First-principles data

| Compound | Space group | Case | observed | Functional | Remark | Result |
|---|---|---|---|---|---|---|
| SrNi<sub>2</sub>Ge<sub>2</sub> | I4/mmm | - | - | SevenNet-l3i5 (machine-learned potential) | - | cell volume per atom 18.1 Å^3/atom |
| YAgIn | I4mm | - | - | PET-OMat-S (machine-learned potential) | - | cell volume per atom 23.7 Å^3/atom |
| TaNbC<sub>2</sub> | P-6m2 | - | - | PBE | - | B<sub>0</sub> 308 GPa |
| wurtzite indium phosphide(10-10) | P6<sub>3</sub>mc | 3.6 Å thick film | InP (F-43m): surface energy 0.86 J/m² (single crystal, (110) face, indentation bend fracture) | PET-OMat-S (machine-learned potential) | - | E<sub>surf</sub> 0.42 J m-2 |
| Li<sub>2</sub>Pd<sub>4</sub>ZnSn | R-3m | silver at the zinc position, 1 of 4 replaced | - | LDA | doubtful: it includes the strain energy of another functional's geometry | substitutional energy 1.19 eV |
| digallium pentatelluride (Ga<sub>2</sub>Te<sub>5</sub>) | I4/m | (100) surface, 3.9 Å thick film | - | PBE | - | electron work function 5.37 eV |
| TiCu(11-20) | P-6m2 | 8.1 Å thick film | - | PBE | - | electron work function 3.18 eV |
| CuAu | C2/m | (010) surface, 5.5 Å film | - | PBE | - | density of states within about 0.2 eV of the Fermi energy 0.271 states/eV per atom |